Calculated properties

Calculations on S3Se2Sn6Te (space group Cm, #8) with PET-MAD-S 1.6 (machine-learned potential) yield an isotropic shear modulus μ (Hill approximation) of 15.51 GPa, a Young's modulus E in the Hill approximation of 39.35 GPa, a highest phonon frequency at q = 0 for the cell used in the calculation of 185.9 cm⁻¹, an enthalpy of mixing ΔH_mix from the Cm end members Sn2STe and Sn2SSe of 4.749 meV per atom, a Hill-averaged Poisson ratio of 0.269 and a longitudinal acoustic velocity (polycrystalline average) of 2.998 km s⁻¹. With DFT-PBEsol, we obtain for AsAuTe4 (space group C2/m, #12) (at 6 GPa) a minimum optical phonon frequency ω_min at the Γ point (imaginary modes negative) of 48.18 cm⁻¹. With DFT (r2SCAN), we obtain for Cs3KAu2AsP (space group Pm) a computed band-gap energy of 1.04 eV. Calculations on NiY2Zn (space group Fm-3m, #225) with PET-OMat-S (machine-learned potential) yield an isotropic shear modulus μ (Hill approximation) of 26.52 GPa, a Young's modulus E in the Hill approximation of 70.92 GPa, a stiffness matrix element C11 of 111.1 GPa, a stiffness matrix element C12 of 53.48 GPa, a stiffness matrix element C44 of 25.10 GPa and a Hill-averaged Poisson ratio of 0.337. With LAK, we obtain for AtBr3Hf4N4 (space group Fmm2, #42) (remark: doubtful: it includes the strain energy of another functional's geometry) an enthalpy of mixing ΔH_mix from the Pmmn end members HfNAt and HfNBr of -2.097 meV per atom. Calculations on Ag2GeMgSSe3 (space group Cm, #8) with MS2 yield a mh* (harmonic average over directions) of 0.334 m_e. Calculations on PPt5Ti (space group P4/mmm, #123) (on the lattice of ScPt5P) with DFT (r2SCAN) yield an electronic DOS in a window of about ±0.2 eV centered on the Fermi energy of 0.575 states/eV per atom. With hybrid DFT (HSE06), we obtain for CaHg3La2 (space group P4/mmm, #123) an average volume per atom of 29.3 Å³ per atom.